Task: estimate the r2SCAN+D4 result for tetragonal MgSrS₂ (P4/mmm).
Answer: electron effective mass m* 0.23 m_0

Q: What does evGW0@r2SCAN give for monoclinic TaLaO₄ (C2/c)?
A: The computed lowest direct bandgap is 6.423 eV.